First-principles data

At the r²SCAN on HSE06 geometries level, the Si–Ti complex (Si<sub>Hf</sub>–Ti<sub>Hf</sub>) in o-HfO<sub>2</sub> (space group Pca2<sub>1</sub>, No. 29) (charge -3, spin 3/2, about C1 symmetry, nucleus: O with 1 Si at 1.70 Å and 2 Hf at 2.09 to 2.23 Å, 3.18 Å from the atom with the most spin) (remark: a state with opposed spins is lower; the ground state is unsure; the electron may be partly the host's own) shows a Voronoi spin population of the atom of 0.043 electrons.